Cu8Ge3 in C2/m, #12 by r2SCAN+rVV10, with faces that a learned potential relaxed and DFT didn't -> 5 nm particle formation energy from slabs optimized with a machine learning potential rather than DFT 0.178 eV per atom
Ni3La2 in Cmce, #64 by r2SCAN+rVV10, with faces that a learned potential relaxed and DFT didn't -> 5 nm particle formation energy from slabs optimized with a machine learning potential rather than DFT -0.082 eV per atom
In3La5 in I4/mcm, #140 by r2SCAN+rVV10, with faces that a learned potential relaxed and DFT didn't -> 5 nm particle formation energy from slabs optimized with a machine learning potential rather than DFT -0.293 eV per atom
PdTe5 in P2/m, #10 by r2SCAN, with faces that a learned potential relaxed and DFT didn't -> 5 nm particle formation energy from slabs optimized with a machine learning potential rather than DFT -0.033 eV per atom
TiSc in Pbcm, #57 by r2SCAN+rVV10, with faces that a learned potential relaxed and DFT didn't -> 5 nm particle formation energy from slabs optimized with a machine learning potential rather than DFT 0.327 eV per atom
Ni3Gd2 in Cmce, #64 by r2SCAN, with faces that a learned potential relaxed and DFT didn't -> 5 nm particle formation energy from slabs optimized with a machine learning potential rather than DFT -0.108 eV per atom
VNiTe2 in Pmna, #53 by r2SCAN, with faces that a learned potential relaxed and DFT didn't -> 5 nm particle formation energy from slabs optimized with a machine learning potential rather than DFT -0.297 eV per atom
HgCu2O4 in I41/a, #88 by r2SCAN, with faces that a learned potential relaxed and DFT didn't -> 5 nm particle formation energy from slabs optimized with a machine learning potential rather than DFT -0.452 eV per atom